Computed values

Crystal; System; Functional; ZPE correction to E_ads (before reaction) [eV]; Change in zero-point energy from isolated reactants to isolated products [eV]
hydroxylated bixbyite-type In2O3(111), 3.4 bridging OH/nm²; etch step *In + *OH + HF(g) → *In-F + H2O(g) (HF turning OH into H2O), cell area 1.78 nm²; r2SCAN+rVV10; 0.04; 0.02